* epsilon-triiron nitride: HSE06 hybrid DFT net moment 2.42 μB per atom [expt.: saturation moment per atom = 1.5 μB (ε)]
* Li2ReBr6 [R-3]: r2SCAN meta-GGA (remark: not the ground state) net moment 0.33 μB per atom
* Li3As [Fm-3m]: rMS-RPBEl energy of formation -0.69 eV per atom [expt.: Li3As (P63/mmc): formation enthalpy = -340 kJ/mol, or -0.881 eV/atom]
* K2CdSnCl6 [R-3]: SCAN (remark: doubtful: it includes the strain energy of another functional's geometry) energy of formation -1.65 eV per atom
* ordered Hg0.5Zn0.5S0.5Te0.5 [I2_12_12_1], ε_[001] = +0.75%, uniaxial: r2SCAN meta-GGA lowest optical phonon at the zone centre (negative if imaginary) 30.81 cm⁻¹, mean lattice thermal conductivity at 300 K 1.324 W/(m K), mean lattice thermal conductivity at 300 K with a single isotope of each element 1.335 W/(m K)
* ordered Zr1.5Ti0.5PTe2 [Pm]: r²SCAN+D3(BJ) density 6.119 g/cm³, mean distance to the nearest neighbour 2.685 Å, lattice constant a 6.548 Å, lattice constant b 3.779 Å, lattice constant c 10.04 Å, β of the conventional cell 102.5 °
* hexagonal diamond Si [P63/mmc]: r²SCANh theoretical band gap 1.04 eV [expt.: optical gap = 1.2 eV (4H, single crystal)]
* beta-vanadium pentoxide, +2.4% biaxial strain in (001), no Poisson relaxation: DFT-LDA energy relative to the unstrained cell 12.24 meV/atom, mean in-plane stress, positive in tension 7.094 GPa